Calculations on LiInMo2O8 (space group C2/c) (at T = 300 K) with r²SCAN yield a lattice thermal conductivity of 3.7 W/(m K), an isotopically pure lattice thermal conductivity of 3.7 W/(m K), a lattice thermal conductivity in 100 nm grains of 3.0 W/(m K), a lattice thermal diffusivity of 1.4 mm²/s, an isochoric heat capacity of 2.69 MJ/(m³ K) and a heat capacity weighted anharmonic linewidth percent of frequency of 2.5.
Calculations on LaAuOS (space group Cmme) (at T = 300 K) with r²SCAN yield a lattice thermal conductivity of 4.0 W/(m K), an isotopically pure lattice thermal conductivity of 4.1 W/(m K), a lattice thermal conductivity in 100 nm grains of 3.0 W/(m K), a lattice thermal diffusivity of 2.1 mm²/s, an isochoric heat capacity of 1.92 MJ/(m³ K) and a heat capacity weighted anharmonic linewidth percent of frequency of 2.7.
Calculations on LaGaTeO6 (space group P-31c) (at 300 K) with r²SCAN yield a lattice thermal conductivity of 7.0 W/(m K), an isotopically pure lattice thermal conductivity of 7.0 W/(m K), a lattice thermal conductivity in 100 nm grains of 5.0 W/(m K), a lattice thermal diffusivity of 3.0 mm²/s, an isochoric heat capacity of 2.32 MJ/(m³ K) and a heat capacity weighted anharmonic linewidth percent of frequency of 1.5.
Calculations on InWO4 (space group Cmmm) (at T = 600 K) with r2SCAN+U yield a lattice thermal conductivity of 12 W/(m K), an isotopically pure lattice thermal conductivity of 12 W/(m K), a lattice thermal conductivity in 100 nm grains of 8.8 W/(m K), a lattice thermal diffusivity of 3.9 mm²/s, an isochoric heat capacity of 3.15 MJ/(m³ K) and a heat capacity weighted anharmonic linewidth percent of frequency of 3.0.